DFT results

Within mTASK, a sheet of Si2Se (Cmcm) (2-layer) is found to have a VBM depth below vacuum of 4.9 eV.
Pd8Sn (I4/mmm) was studied in r2SCAN, where its calculated bandgap equals 0.0 eV.
Within MS-PBEl, a (11-20)-oriented surface of GeSi6C (R3m) (film 5.5 angstroms in thickness) is found to have a workfunction of 5.0 eV.
A barium-for-strontium substitution (Ba_Sr) in Sr2CaPt7Si2 (C2/m) (1 out of 6) was studied in PBEsol, where its substitutional energy equals 0.3 eV.
Within PBEsol, a cadmium-for-antimony substitution (Cd_Sb) (site 2 of 2) in CaRhSb2 (R3m) (1 out of 16) is found to have a unit-cell edge length a of 4.263 angstrom, a c of 18.27 angstrom, an average distance from the impurity site to the 3 nearest atoms of 2.787 angstrom and a volume change per atom of -0.115 %.
A neutral W vacancy (site 1 of 2) in WIr2Rh (Amm2) (32-atom cell, from the pure elements) was studied in vdW-DF-C09 (remark: doubtful: it includes the strain energy of another functional's geometry), where its energy of formation equals 3.6 eV.
A neutral S vacancy (site 3 of 5) in a sheet of Hf2TiS5Se (27-atom cell) was studied in r2SCAN, where its workfunction equals 5.2 eV.
Within PBEsol, VSn2 (P6222) is found to have a net magnetic moment μ of 0.1 μB per atom.
Within r2SCAN, the (010) surface of AgSn5 (Cmmm) (14.7 Å film) is found to have a workfunction of 4.3 eV.
Within r2SCAN, a (10-10)-oriented surface of Mg4Rh2Ag3 (P-3m1) (film 15.4 angstroms in thickness) is found to have a specific surface energy of 1.5 J/m^2.
A gallium-for-aluminum substitution (Ga_Al) (2-fold site) in RhAl3 (P42/mnm) (1 out of 24) was studied in HSE06, where its D(E) averaged from about 0.4 eV below to about 0.4 eV above E_F equals 0.154 states/eV per atom.
Within HSE06, the (100) surface of BaCoSi2 (Pmmn) (9.7 Å film) is found to have a D(E) averaged from about 0.2 eV below to about 0.2 eV above E_F of 0.421 states/eV per atom.
A (11-20)-oriented surface of SrAg2Zn (R-3m) (film 4.5 angstroms in thickness) was studied in PBEsol, where its D(E) averaged from about 0.2 eV below to about 0.2 eV above E_F equals 0.290 states/eV per atom.
An iridium-for-scandium substitution (Ir_Sc) in Sc2C (P-3m1) (1 out of 18) was studied in LDA, where its D(E) averaged from about 0.4 eV below to about 0.4 eV above E_F equals 0.767 states/eV per atom.
Within r2SCAN, Co3Cu2Al8 (Cmmm) is found to have a unit-cell edge length a of 8.011 angstrom, a b-axis lattice constant of 11.36 angstrom, a c of 4.027 angstrom, a mass per unit volume of 4.709 g/cm³, a mean nearest-neighbour distance of 2.428 angstrom and a shortest interatomic distance d_min of 2.397 angstrom.
Within r2SCAN, a (111)-oriented surface of AuCu3-type YSn3 (Pm-3m) (film 10.7 angstroms in thickness) is found to have a specific surface energy of 0.4 J/m^2.